Relaxed structures from a DFT study of these cases:
- an O vacancy with added H near the interface of amorphous La2O3 on amorphous SiO2
- an O vacancy near the interface of amorphous La2O3 on amorphous SiO2

They can include metastable forms and reference structures, such as a clean host or a free molecule. Learned potentials proposed many of the starting structures, and made any amorphous part.

A periodic cell (HLa36O123Si35, charge +1), relaxed in r2SCAN:
195
Lattice="11 0 0 0 11 0 0 0 26.0342" pbc="T T T"
Si 1.364 3.938 0.032
La 4.902 10.428 0.108
O 5.692 8.079 0.254
O 0.928 8.249 0.359
La 1.333 0.906 0.482
O 7.407 10.823 0.605
O 9.983 0.416 0.815
La 8.709 3.011 0.767
O 0.108 3.286 0.817
O 2.712 3.371 0.811
La 10.308 6.481 0.917
O 3.005 10.476 1.095
La 2.805 7.026 1.382
O 6.123 3.262 1.53
O 8.782 4.979 2.182
La 7.252 8.962 2.487
O 5.373 10.529 2.452
O 0.898 6.095 2.585
O 9.521 8.281 2.566
O 8.612 2.041 2.827
La 6.476 5.303 2.83
O 1.296 0.96 2.919
O 4.112 5.715 2.897
La 10.059 0.035 3.283
La 2.725 3.807 3.326
La 6.365 1.508 3.433
O 2.725 8.282 3.387
La 3.115 10.61 3.497
O 6.409 7.464 4.043
O 4.081 2.185 4.066
La 9.641 3.892 4.218
La 0.214 7.564 4.221
O 7.921 10.26 4.352
O 6.983 4.014 4.571
O 1 3.634 4.873
O 0.375 9.851 4.884
O 10.103 1.637 5.036
La 4.022 7.13 4.956
O 3.591 4.895 5.579
O 10.021 5.778 5.628
O 6.304 1.381 5.767
La 1.227 1.478 5.795
O 3.02 10.683 5.988
O 1.825 7.33 6.083
La 7.424 8.515 6.088
La 5.331 3.445 6.196
La 8.46 0.979 6.478
La 1.448 5.094 6.761
O 5.268 8.152 6.854
La 1.323 9.407 7.064
O 8.74 3.073 7.581
O 10.604 0.146 7.72
O 1.512 2.754 7.726
O 7.385 10.272 7.655
La 4.868 10.539 7.686
La 8.812 5.577 7.767
O 8.893 7.901 7.799
O 6.274 4.923 8.061
O 5.021 1.994 8.303
O 10.922 5.199 8.601
O 2.812 9.892 8.663
O 2.915 5.372 8.842
La 4.848 6.768 9.024
La 10.574 2.767 9.185
La 9.318 9.787 9.17
La 7.019 2.935 9.272
La 3.175 2.925 9.388
O 5.199 9.095 9.795
O 8.874 1.315 10.043
O 8.588 4.498 10.134
La 1.174 6.053 10.43
O 0.158 8.542 10.523
O 1.153 3.647 10.74
O 2.634 1.191 10.92
La 2.842 9.775 10.883
O 6.142 6.53 11.114
O 3.201 7.251 11.121
O 8.513 9.778 11.431
O 4.184 3.787 11.543
O 6.549 2.41 11.596
La 6.373 8.816 11.677
La 8.045 5.308 12.122
La 8.52 1.096 12.234
Si 5.399 3.161 12.441
O 4.833 10.506 12.422
La 2.001 2.549 12.577
O 10.67 6.207 12.639
La 10.301 8.712 12.656
La 4.256 6.069 12.767
O 0.015 1.407 13.029
O 1.563 9.676 13.085
O 8.873 3.32 13.24
O 6.005 4.421 13.248
O 1.964 5.011 13.223
O 4.628 2.056 13.404
O 8.202 7.554 13.374
Si 4.745 0.447 13.701
Si 0.583 5.586 13.826
O 5.688 7.658 13.904
O 9.503 10.646 14.058
O 3.35 0.191 14.497
Si 10.61 0.737 14.458
Si 2.071 10.177 14.515
O 6.116 0.272 14.6
Si 7.141 7.685 14.597
Si 9.482 3.446 14.713
O 10.761 4.471 14.703
O 0.972 6.815 14.888
O 0.891 0.063 15.24
O 9.983 2.011 15.326
O 3.558 6.324 15.439
O 2.56 8.87 15.368
O 7.353 9.07 15.436
O 8.29 4.015 15.688
O 7.442 6.521 15.703
Si 2.248 7.338 15.721
Si 6.693 10.453 15.88
O 5.681 4.733 16.345
Si 7.303 5.084 16.388
O 7.803 0.334 16.683
Si 4.279 5.463 16.662
O 5.433 10.21 16.878
O 3.093 4.436 17.124
O 2.067 7.305 17.337
O 0.775 3.162 17.746
O 4.519 6.519 17.868
Si 8.254 1.084 18.017
O 7.829 5.11 17.958
O 9.887 1.287 18.151
O 7.583 2.556 18.153
Si 2.276 3.597 18.213
Si 3.295 7.46 18.392
Si 5.125 9.886 18.419
O 3.155 2.282 18.489
Si 10.483 2.713 18.61
O 3.818 8.96 18.551
Si 8.345 3.838 18.822
O 6.442 9.166 19.073
O 4.752 0.263 19.202
O 7.817 0.333 19.361
O 1.911 4.41 19.613
Si 3.648 1.314 19.684
O 2.78 6.914 19.798
Si 7.533 9.904 20.025
O 2.309 0.55 20.222
O 0.286 2.351 20.248
O 8.984 9.2 20.253
O 8.023 4 20.391
H 0.76 3.188 20.458
Si 2.503 5.573 20.617
O 4.256 2.267 20.832
Si 1.059 0.998 21.128
O 10.895 10.919 21.122
O 3.877 4.936 21.152
O 0.324 8.316 21.224
Si 10.185 9.456 21.332
O 6.77 10.148 21.412
Si 4.438 3.559 21.782
O 1.44 5.991 21.771
Si 7.59 3.771 21.937
O 5.981 3.789 22.09
O 2.835 8.134 22.244
Si 1.302 7.555 22.285
O 1.62 1.633 22.482
O 8.111 2.324 22.471
O 8.175 4.979 22.803
O 9.503 9.478 22.776
Si 6.263 10.134 22.915
O 3.613 3.295 23.148
O 4.709 9.741 23.107
Si 3.846 8.405 23.467
O 6.361 0.609 23.563
Si 2.5 2.231 23.76
O 4.891 7.228 23.793
O 0.781 7.821 23.778
O 7.132 9.084 23.777
Si 7.58 1.664 23.874
O 8.935 7.154 23.938
Si 8.712 8.731 23.956
Si 8.297 5.686 24.257
O 8.787 0.839 24.583
O 1.413 3.086 24.607
O 0.958 10.387 24.719
O 3.356 1.329 24.77
O 3.018 8.686 24.841
O 7.014 2.774 24.861
O 6.835 5.943 24.946
Si 1.316 8.875 24.975
O 9.215 4.947 25.306
Si 5.501 6.826 25.276
O 9.169 9.296 25.395
La 4.881 3.495 25.744
O 1.36 5.516 25.914
Si 8.837 10.828 25.903
O 4.504 5.768 25.968

A periodic cell (HLa36O123Si35, charge -1), relaxed in r2SCAN:
195
Lattice="11 0 0 0 11 0 0 0 26.0342" pbc="T T T"
La 4.888 10.444 0.038
Si 1.369 3.888 0.066
O 5.755 8.088 0.229
O 0.948 8.187 0.314
La 1.33 0.852 0.444
O 7.4 10.827 0.602
O 9.97 0.388 0.816
La 8.711 2.973 0.758
O 2.742 3.371 0.837
O 0.121 3.268 0.895
La 10.305 6.447 0.864
O 3.007 10.423 1.083
La 2.792 7.022 1.374
O 6.093 3.278 1.54
O 8.781 4.979 2.174
La 7.24 8.983 2.45
O 5.371 10.556 2.437
O 0.885 6.098 2.57
O 9.514 8.296 2.564
O 8.6 2.038 2.845
La 6.458 5.317 2.771
O 1.295 0.923 2.927
O 4.096 5.727 2.927
La 10.052 0.036 3.281
La 2.721 3.815 3.313
La 6.344 1.536 3.41
O 2.702 8.282 3.389
La 3.127 10.605 3.473
O 6.385 7.493 4.022
O 4.055 2.194 4.097
La 9.632 3.907 4.198
La 0.195 7.567 4.202
O 7.91 10.269 4.352
O 6.961 4.055 4.543
O 0.996 3.653 4.867
O 0.327 9.838 4.909
O 10.114 1.651 5.034
La 4.012 7.14 4.957
O 3.579 4.914 5.605
O 10.01 5.786 5.625
O 6.316 1.421 5.755
La 1.238 1.498 5.782
O 3.006 10.682 5.976
O 1.808 7.344 6.087
La 7.411 8.537 6.06
La 5.334 3.478 6.186
La 8.461 0.998 6.468
La 1.438 5.112 6.767
O 5.256 8.183 6.853
La 1.308 9.42 7.066
O 8.738 3.1 7.572
O 7.371 10.295 7.636
O 10.593 0.157 7.724
O 1.498 2.771 7.729
La 4.86 10.556 7.682
La 8.809 5.605 7.772
O 8.879 7.924 7.776
O 6.274 4.96 8.06
O 5.006 2.024 8.292
O 10.917 5.228 8.613
O 2.796 9.953 8.668
O 2.909 5.409 8.855
La 4.848 6.803 9.062
La 10.562 2.798 9.198
La 9.301 9.801 9.165
La 7.013 2.967 9.266
La 3.164 2.95 9.398
O 5.185 9.138 9.805
O 8.849 1.355 10.034
O 8.571 4.527 10.142
La 1.182 6.085 10.461
O 0.114 8.536 10.494
O 1.14 3.673 10.742
O 2.636 1.238 10.943
La 2.884 9.833 10.891
O 6.157 6.593 11.12
O 3.218 7.282 11.147
O 8.501 9.816 11.412
O 4.138 3.835 11.543
O 6.487 2.409 11.558
La 6.379 8.856 11.716
La 8.051 5.373 12.145
La 8.484 1.143 12.236
Si 5.369 3.198 12.412
O 4.867 10.581 12.411
La 1.977 2.605 12.604
O 10.633 6.262 12.642
La 10.29 8.755 12.653
La 4.253 6.121 12.841
O 10.986 1.441 12.96
O 1.576 9.699 13.039
O 8.829 3.362 13.229
O 6.011 4.467 13.168
O 1.924 5.092 13.19
O 4.607 2.113 13.405
O 8.188 7.646 13.396
Si 4.758 0.503 13.709
Si 0.547 5.642 13.838
O 5.691 7.742 13.93
O 9.493 10.683 14.009
Si 10.595 0.782 14.408
O 3.355 0.204 14.47
Si 2.069 10.2 14.482
O 6.125 0.345 14.605
Si 9.435 3.491 14.716
O 10.738 4.491 14.662
Si 7.145 7.774 14.651
O 0.904 6.861 14.915
O 0.889 0.114 15.155
O 9.951 2.037 15.26
O 2.518 8.891 15.336
O 3.45 6.319 15.409
O 7.374 9.182 15.461
O 8.259 4.087 15.672
O 7.437 6.577 15.71
Si 2.201 7.369 15.752
Si 6.709 10.573 15.93
O 5.595 4.785 16.056
Si 7.198 5.116 16.376
Si 4.205 5.392 16.599
O 7.739 0.538 16.743
O 5.428 10.258 16.877
O 3.101 4.285 17.006
O 2.081 7.387 17.367
O 0.937 2.836 17.635
O 4.485 6.47 17.773
O 7.449 5.043 17.958
Si 7.922 1.473 18.074
O 9.414 2.281 18.118
O 6.804 2.584 18.198
H 9.327 3.249 18.159
Si 2.3 3.485 18.188
Si 0.196 1.494 18.387
Si 3.349 7.441 18.405
Si 5.216 9.915 18.439
O 3.976 8.905 18.588
O 3.286 2.297 18.681
O 6.621 9.305 19.018
Si 6.524 4.069 19.064
O 4.886 0.264 19.259
O 8.015 0.514 19.365
O 1.909 4.511 19.391
Si 3.778 1.284 19.828
O 2.869 6.899 19.822
O 0.486 1.982 20.031
Si 7.673 10.079 19.989
O 9.084 9.325 20.245
O 7.709 3.89 20.341
O 2.549 0.401 20.407
Si 2.465 5.502 20.526
O 4.408 2.154 21.044
Si 1.174 0.968 21.087
O 3.755 4.823 21.194
O 0.304 8.198 21.192
O 0.121 10.784 21.349
Si 10.274 9.431 21.354
O 6.874 10.268 21.387
O 1.426 5.93 21.712
Si 4.436 3.543 21.863
Si 7.491 3.762 21.917
Si 1.312 7.472 22.231
O 2.841 8.073 22.221
O 5.919 3.878 22.368
O 1.666 1.623 22.5
O 8.004 2.31 22.494
O 8.205 4.938 22.782
O 9.538 9.364 22.783
Si 6.302 10.102 22.855
O 4.749 9.675 23.006
O 3.602 3.302 23.26
Si 3.863 8.37 23.413
O 6.358 0.518 23.645
O 0.817 7.762 23.746
O 7.142 8.998 23.689
Si 2.495 2.19 23.767
O 4.889 7.193 23.806
Si 7.551 1.627 23.887
Si 8.715 8.667 23.946
O 8.954 7.092 24.044
Si 8.294 5.612 24.241
O 8.796 0.826 24.578
O 1.394 2.981 24.689
O 0.931 10.335 24.74
O 3.357 1.284 24.804
O 3.042 8.702 24.793
O 6.996 2.683 24.945
O 6.825 5.875 24.94
Si 1.331 8.824 24.925
O 9.196 4.863 25.31
Si 5.527 6.817 25.276
O 9.123 9.271 25.393
La 4.884 3.516 25.669
O 1.354 5.466 25.919
Si 8.826 10.809 25.885
O 4.536 5.791 26.032

A periodic cell (HLa36O123Si35, charge -1), relaxed in r2SCAN:
195
Lattice="11 0 0 0 11 0 0 0 26.0342" pbc="T T T"
Si 1.388 3.887 0.056
La 4.881 10.414 0.058
O 5.724 8.061 0.234
O 0.934 8.171 0.33
La 1.329 0.847 0.436
O 7.404 10.794 0.638
La 8.71 2.96 0.79
O 0.119 3.216 0.811
O 9.985 0.334 0.858
O 2.731 3.36 0.876
La 10.306 6.447 0.919
O 2.999 10.419 1.093
La 2.797 7.009 1.386
O 6.124 3.254 1.565
O 8.792 4.95 2.221
La 7.236 8.966 2.48
O 5.363 10.535 2.461
O 0.896 6.077 2.611
O 9.512 8.266 2.591
La 6.467 5.295 2.812
O 1.29 0.928 2.926
O 8.607 2.02 2.867
O 4.106 5.712 2.932
La 10.063 0.028 3.309
La 2.707 3.81 3.349
La 6.349 1.502 3.442
O 2.703 8.272 3.4
La 3.105 10.602 3.488
O 6.391 7.47 4.049
O 4.082 2.21 4.107
La 0.204 7.557 4.235
La 9.617 3.892 4.253
O 7.901 10.261 4.364
O 6.98 4.03 4.578
O 0.99 3.632 4.913
O 0.352 9.831 4.927
La 4.014 7.137 4.967
O 10.107 1.634 5.061
O 3.574 4.91 5.613
O 10.022 5.79 5.647
O 6.295 1.39 5.792
La 1.215 1.488 5.851
O 3.015 10.679 5.973
O 1.823 7.343 6.115
La 7.402 8.546 6.087
La 5.322 3.467 6.197
La 8.457 1.007 6.504
La 1.44 5.11 6.796
O 5.242 8.191 6.859
La 1.328 9.421 7.087
O 8.742 3.119 7.566
O 10.6 0.155 7.708
O 7.372 10.3 7.664
La 4.858 10.589 7.675
O 1.477 2.783 7.775
La 8.806 5.618 7.781
O 8.88 7.935 7.79
O 6.274 4.971 8.055
O 4.992 2.045 8.302
O 10.917 5.256 8.634
O 2.771 10.094 8.681
O 2.909 5.408 8.866
La 4.842 6.803 9.052
La 9.325 9.812 9.172
La 10.543 2.847 9.252
La 7.005 2.981 9.266
La 3.15 2.949 9.436
O 5.146 9.158 9.781
O 8.827 1.376 10.032
O 8.582 4.533 10.126
La 1.184 6.109 10.476
O 0.131 8.566 10.489
O 1.139 3.699 10.773
La 2.894 9.875 10.897
O 2.639 1.268 11.007
O 6.154 6.61 11.087
O 3.213 7.306 11.137
O 8.513 9.841 11.405
O 6.474 2.453 11.553
O 4.117 3.865 11.572
La 6.382 8.883 11.666
La 8.048 5.398 12.127
La 8.461 1.157 12.243
Si 5.363 3.234 12.422
O 4.924 10.639 12.386
O 10.617 6.29 12.63
La 1.967 2.638 12.652
La 10.297 8.783 12.656
La 4.24 6.157 12.831
O 10.956 1.481 12.927
O 1.593 9.718 13.046
O 8.829 3.389 13.191
O 6.013 4.512 13.159
O 1.904 5.134 13.202
O 8.168 7.669 13.341
O 4.625 2.145 13.428
Si 4.8 0.53 13.706
Si 0.519 5.676 13.838
O 5.667 7.817 13.872
O 9.522 10.694 14.003
Si 10.596 0.826 14.387
O 3.409 0.186 14.466
Si 2.081 10.242 14.483
O 6.173 0.384 14.596
Si 7.122 7.819 14.589
Si 9.408 3.517 14.692
O 10.702 4.528 14.656
O 0.855 6.906 14.912
O 0.93 0.22 15.111
O 9.917 2.065 15.231
O 3.402 6.376 15.379
O 2.454 8.941 15.384
O 7.4 9.2 15.412
O 8.19 4.112 15.594
O 7.365 6.597 15.628
Si 2.147 7.41 15.758
Si 6.758 10.593 15.917
O 5.509 4.787 15.957
Si 7.115 5.133 16.255
Si 4.125 5.393 16.53
O 7.806 0.511 16.741
O 5.471 10.254 16.844
O 3.034 4.278 16.928
O 2.056 7.369 17.375
O 0.889 2.839 17.63
O 4.445 6.401 17.756
O 7.284 5.093 17.856
Si 8.042 1.474 18.06
O 6.856 2.573 18.081
Si 2.243 3.489 18.144
O 9.449 2.228 18.235
Si 0.036 1.547 18.41
Si 3.345 7.42 18.388
Si 5.218 9.907 18.399
O 3.992 8.876 18.511
O 3.296 2.357 18.647
Si 6.442 4.004 18.823
O 6.599 9.291 19.03
O 4.828 0.252 19.192
O 1.911 4.554 19.34
O 7.856 0.557 19.395
Si 3.744 1.291 19.764
O 2.912 6.909 19.833
Si 7.628 10.101 20
O 0.409 2.072 20.102
H 8.855 3.396 20.057
O 9.066 9.394 20.258
O 2.503 0.45 20.36
O 8.043 3.813 20.402
Si 2.471 5.504 20.504
O 4.442 2.132 20.972
Si 1.148 1.026 21.075
O 3.752 4.781 21.16
O 0.282 8.225 21.201
Si 10.266 9.478 21.362
O 6.826 10.24 21.407
O 0.126 10.82 21.399
O 1.436 5.948 21.691
Si 4.489 3.512 21.792
Si 7.607 3.696 21.984
O 6.016 3.892 22.133
Si 1.298 7.487 22.222
O 2.825 8.098 22.227
O 1.726 1.643 22.492
O 8.045 2.234 22.538
O 8.267 4.88 22.846
O 9.522 9.383 22.793
Si 6.289 10.074 22.884
O 4.735 9.671 23.067
O 3.76 3.244 23.239
Si 3.84 8.361 23.432
O 6.37 0.484 23.689
Si 2.572 2.197 23.747
O 0.806 7.748 23.747
O 7.135 8.965 23.705
O 4.861 7.171 23.804
Si 7.556 1.584 23.942
Si 8.715 8.658 23.948
O 8.962 7.082 24.022
Si 8.304 5.618 24.283
O 8.806 0.815 24.645
O 1.504 3.056 24.645
O 3.381 1.284 24.823
O 3.023 8.672 24.817
O 0.922 10.316 24.753
O 6.989 2.691 24.936
O 6.814 5.877 24.92
Si 1.314 8.802 24.937
Si 5.505 6.795 25.271
O 9.181 4.889 25.381
O 9.117 9.241 25.407
La 4.867 3.477 25.736
Si 8.834 10.771 25.931
O 1.356 5.469 25.962
O 4.525 5.758 26.023

A periodic cell (HLa36O123Si35, charge -1), relaxed in r2SCAN:
195
Lattice="11 0 0 0 11 0 0 0 26.0342" pbc="T T T"
Si 1.412 3.872 0.075
La 4.908 10.432 0.073
O 5.789 8.074 0.232
O 0.964 8.158 0.313
La 1.356 0.836 0.51
O 7.428 10.815 0.618
O 9.996 0.37 0.829
La 8.74 2.965 0.76
O 0.153 3.251 0.887
O 2.778 3.399 0.877
La 10.333 6.419 0.854
O 3.011 10.362 1.118
La 2.816 7.006 1.377
O 6.155 3.271 1.555
O 8.812 4.967 2.18
La 7.264 8.96 2.441
O 5.391 10.541 2.452
O 0.918 6.071 2.562
O 9.531 8.285 2.568
O 8.631 2.025 2.847
La 6.494 5.306 2.796
O 4.13 5.713 2.932
O 1.324 0.914 2.962
La 10.058 0.013 3.296
La 2.736 3.811 3.334
La 6.379 1.513 3.415
O 2.716 8.257 3.403
La 3.15 10.574 3.497
O 6.407 7.482 4.028
O 4.111 2.213 4.107
La 9.646 3.884 4.21
La 0.214 7.543 4.194
O 7.922 10.264 4.341
O 7 4.04 4.562
O 1.001 3.63 4.882
O 0.337 9.809 4.91
O 10.116 1.626 5.046
La 4.025 7.119 4.964
O 3.577 4.897 5.606
O 10.033 5.774 5.625
O 6.326 1.393 5.762
La 1.233 1.478 5.805
O 3.007 10.676 5.979
O 1.82 7.327 6.088
La 7.415 8.542 6.052
La 5.331 3.448 6.168
La 8.468 0.997 6.49
La 1.433 5.101 6.77
O 5.256 8.181 6.846
La 1.303 9.395 7.066
O 8.742 3.11 7.561
O 7.369 10.284 7.64
O 10.597 0.137 7.712
O 1.48 2.767 7.745
La 4.859 10.548 7.681
La 8.808 5.604 7.754
O 8.893 7.921 7.752
O 6.272 4.964 8.05
O 4.992 2.025 8.277
O 10.908 5.232 8.613
O 2.785 9.953 8.662
O 2.9 5.405 8.853
La 4.84 6.794 9.048
La 10.546 2.812 9.216
La 7 2.979 9.245
La 9.298 9.789 9.154
La 3.154 2.949 9.394
O 5.17 9.129 9.788
O 8.82 1.35 10.003
O 8.57 4.515 10.14
La 1.169 6.091 10.456
O 0.097 8.523 10.478
O 1.131 3.681 10.745
O 2.624 1.24 10.939
La 2.871 9.831 10.88
O 6.147 6.582 11.099
O 3.203 7.285 11.144
O 8.48 9.81 11.39
O 6.455 2.413 11.528
O 4.107 3.838 11.543
La 6.36 8.845 11.701
La 8.036 5.366 12.141
La 8.44 1.135 12.201
Si 5.347 3.199 12.397
O 4.848 10.582 12.381
La 1.96 2.603 12.596
O 10.617 6.266 12.63
La 10.26 8.749 12.635
La 4.229 6.114 12.832
O 10.958 1.415 12.885
O 1.548 9.68 13.017
O 5.995 4.464 13.15
O 8.81 3.344 13.218
O 1.896 5.084 13.205
O 4.595 2.111 13.391
O 8.159 7.65 13.372
Si 4.733 0.498 13.683
Si 0.518 5.648 13.837
O 5.662 7.734 13.903
O 9.456 10.686 13.979
Si 10.572 0.779 14.339
O 3.317 0.211 14.426
Si 2.042 10.199 14.45
O 6.079 0.315 14.592
Si 7.114 7.762 14.63
Si 9.4 3.494 14.712
O 10.685 4.518 14.663
O 0.876 6.874 14.908
O 0.86 0.122 15.11
O 9.986 2.045 15.216
O 2.486 8.91 15.331
O 3.427 6.347 15.384
O 7.327 9.16 15.454
O 8.203 4.059 15.649
O 7.412 6.549 15.662
Si 2.174 7.385 15.739
Si 6.656 10.55 15.926
O 5.549 4.784 16.023
Si 7.162 5.102 16.362
Si 4.198 5.446 16.58
O 7.678 0.508 16.724
O 5.368 10.229 16.868
O 3.049 4.407 17.056
O 2.07 7.402 17.356
O 0.855 2.997 17.616
O 4.511 6.549 17.721
Si 10.981 1.591 17.916
O 9.439 2.149 17.914
O 7.362 5.094 17.943
Si 7.961 1.492 18.02
O 6.826 2.598 18.157
Si 2.268 3.531 18.174
Si 3.345 7.46 18.385
Si 5.174 9.932 18.443
O 3.229 2.296 18.558
O 3.93 8.927 18.633
Si 6.538 4.045 19.046
O 6.58 9.34 19.03
O 4.804 0.284 19.243
O 7.967 0.553 19.35
O 1.9 4.406 19.522
Si 3.697 1.327 19.756
O 2.872 6.844 19.775
Si 7.647 10.126 19.979
O 9.065 9.367 20.236
O 2.405 0.523 20.313
O 7.725 3.888 20.325
H 0.825 3.153 20.538
Si 2.476 5.51 20.569
O 0.404 2.302 20.705
O 4.299 2.206 20.973
O 0.337 8.293 21.177
Si 1.189 1.003 21.279
O 3.744 4.87 21.305
Si 10.256 9.488 21.339
O 0.047 10.881 21.31
O 6.865 10.297 21.391
O 1.395 5.98 21.696
Si 4.445 3.54 21.862
Si 7.517 3.744 21.894
Si 1.313 7.527 22.219
O 2.86 8.081 22.21
O 5.94 3.826 22.341
O 8.04 2.301 22.492
O 1.885 1.293 22.716
O 8.209 4.927 22.772
O 9.547 9.38 22.778
Si 6.31 10.122 22.863
O 4.755 9.695 23.017
O 3.664 3.227 23.28
Si 3.878 8.379 23.411
O 6.376 0.534 23.658
O 0.818 7.803 23.733
O 7.152 9.012 23.686
O 4.912 7.207 23.799
Si 7.582 1.632 23.889
Si 2.631 2.104 23.881
Si 8.723 8.671 23.936
O 8.95 7.092 24.019
Si 8.302 5.606 24.227
O 8.819 0.824 24.591
O 1.484 2.916 24.723
O 3.053 8.696 24.789
O 0.958 10.345 24.792
O 7.041 2.699 24.945
O 6.832 5.86 24.93
Si 1.348 8.827 24.94
O 3.518 1.299 24.974
O 9.209 4.867 25.302
Si 5.543 6.815 25.269
O 9.142 9.264 25.385
La 4.942 3.519 25.705
O 1.369 5.444 25.889
Si 8.851 10.8 25.892
O 4.539 5.797 26.017

A periodic cell (HLa36O123Si35, charge -1), relaxed in r2SCAN:
195
Lattice="11 0 0 0 11 0 0 0 26.0342" pbc="T T T"
La 4.883 10.439 0.042
Si 1.362 3.894 0.062
O 5.738 8.072 0.24
O 0.927 8.189 0.326
La 1.324 0.859 0.442
O 7.392 10.83 0.604
O 9.961 0.401 0.814
La 8.703 2.967 0.759
O 2.734 3.379 0.836
O 0.114 3.269 0.888
La 10.292 6.441 0.863
O 3 10.43 1.081
La 2.781 7.02 1.372
O 6.087 3.276 1.538
O 8.774 4.977 2.177
O 5.362 10.552 2.438
La 7.234 8.981 2.451
O 0.878 6.093 2.57
O 9.504 8.293 2.565
La 6.451 5.317 2.767
O 1.288 0.929 2.918
O 8.59 2.037 2.85
O 4.091 5.728 2.926
La 10.046 0.038 3.279
La 2.712 3.817 3.31
La 6.335 1.534 3.407
O 2.696 8.282 3.386
La 3.114 10.605 3.472
O 6.381 7.491 4.022
O 4.048 2.196 4.096
La 9.622 3.908 4.2
La 0.191 7.569 4.195
O 7.907 10.267 4.352
O 6.955 4.059 4.541
O 0.988 3.655 4.865
O 0.334 9.843 4.896
O 10.111 1.649 5.031
La 4.008 7.141 4.953
O 3.572 4.916 5.602
O 10.005 5.79 5.623
O 6.313 1.424 5.75
La 1.233 1.501 5.782
O 3.002 10.688 5.978
O 1.804 7.346 6.079
La 7.408 8.539 6.058
La 5.328 3.48 6.179
La 8.456 1.002 6.464
La 1.43 5.117 6.76
O 5.253 8.186 6.851
La 1.305 9.419 7.061
O 8.737 3.107 7.563
O 7.368 10.299 7.635
O 10.593 0.155 7.716
O 1.493 2.778 7.726
La 4.855 10.558 7.681
La 8.804 5.61 7.768
O 8.878 7.929 7.774
O 6.268 4.962 8.056
O 5.003 2.026 8.284
O 10.913 5.237 8.61
O 2.795 9.928 8.665
O 2.904 5.419 8.849
La 4.843 6.812 9.055
La 10.559 2.81 9.197
La 9.3 9.808 9.161
La 7.011 2.97 9.257
La 3.165 2.964 9.385
O 5.185 9.15 9.803
O 8.85 1.361 10.024
O 8.572 4.528 10.132
La 1.18 6.094 10.455
O 0.111 8.535 10.497
O 1.146 3.682 10.737
O 2.642 1.24 10.922
La 2.89 9.836 10.89
O 6.154 6.601 11.106
O 3.215 7.285 11.147
O 8.505 9.832 11.409
O 6.489 2.404 11.548
O 4.142 3.835 11.532
La 6.383 8.866 11.71
La 8.05 5.385 12.132
La 8.489 1.151 12.228
Si 5.373 3.198 12.4
O 4.872 10.583 12.422
La 1.99 2.602 12.588
O 10.639 6.258 12.649
La 10.293 8.764 12.651
La 4.259 6.121 12.833
O 10.993 1.453 12.945
O 1.583 9.713 13.044
O 6.019 4.468 13.149
O 8.85 3.384 13.216
O 1.93 5.082 13.207
O 4.612 2.119 13.398
O 8.188 7.657 13.36
Si 4.77 0.511 13.718
Si 0.555 5.644 13.844
O 5.697 7.731 13.913
O 9.504 10.698 14
Si 10.603 0.8 14.395
O 3.364 0.217 14.477
Si 2.075 10.219 14.486
O 6.134 0.365 14.614
Si 7.155 7.78 14.626
Si 9.431 3.51 14.71
O 10.747 4.506 14.7
O 0.913 6.87 14.914
O 0.896 0.142 15.152
O 9.97 2.062 15.248
O 2.513 8.911 15.35
O 3.459 6.341 15.411
O 7.378 9.189 15.42
O 8.264 4.108 15.662
O 7.475 6.593 15.681
Si 2.205 7.386 15.751
Si 6.729 10.575 15.931
O 5.615 4.828 16.021
Si 7.22 5.146 16.374
Si 4.248 5.438 16.593
O 7.78 0.486 16.749
O 5.439 10.241 16.863
O 3.159 4.312 17.025
H 0.266 3.491 17.306
O 2.079 7.382 17.366
O 0.984 2.894 17.557
O 4.502 6.509 17.776
O 7.413 5.131 17.956
Si 8.078 1.446 18.065
O 9.605 1.985 18.115
O 7.007 2.618 18.114
Si 2.382 3.523 18.205
Si 3.347 7.463 18.403
Si 5.216 9.915 18.426
Si 0.056 1.25 18.5
O 3.199 2.224 18.648
O 3.951 8.932 18.584
Si 6.591 4.021 19.01
O 6.597 9.277 19.026
O 4.879 0.272 19.236
O 7.919 0.514 19.394
O 1.92 4.501 19.405
Si 3.756 1.255 19.821
O 2.86 6.904 19.814
O 0.463 1.911 20.044
Si 7.641 10.069 19.995
O 9.072 9.338 20.242
O 7.72 3.92 20.34
O 2.556 0.363 20.439
Si 2.477 5.517 20.539
O 4.363 2.173 21.007
Si 1.179 0.926 21.116
O 3.778 4.845 21.183
O 0.272 8.167 21.201
Si 10.25 9.409 21.365
O 6.843 10.206 21.401
O 0.132 10.742 21.398
O 1.433 5.925 21.721
Si 4.435 3.546 21.847
Si 7.496 3.766 21.905
Si 1.294 7.468 22.243
O 2.821 8.078 22.231
O 5.918 3.853 22.356
O 1.664 1.612 22.512
O 8.015 2.317 22.491
O 8.186 4.945 22.788
O 9.499 9.338 22.785
Si 6.282 10.097 22.875
O 4.726 9.682 23.044
O 3.593 3.308 23.24
Si 3.844 8.367 23.427
O 6.348 0.531 23.628
O 7.116 9.009 23.738
Si 2.497 2.197 23.767
O 4.877 7.191 23.807
O 0.796 7.757 23.756
Si 7.548 1.631 23.877
Si 8.689 8.663 23.969
O 8.921 7.089 24.082
Si 8.27 5.602 24.253
O 8.786 0.819 24.571
O 1.394 2.991 24.683
O 0.927 10.334 24.743
O 3.363 1.3 24.808
O 3.022 8.681 24.809
O 6.995 2.683 24.942
Si 1.314 8.82 24.936
O 6.796 5.851 24.951
O 9.178 4.853 25.317
Si 5.505 6.807 25.28
O 9.124 9.274 25.404
La 4.882 3.512 25.664
O 1.339 5.471 25.915
Si 8.819 10.814 25.886
O 4.504 5.784 26.024
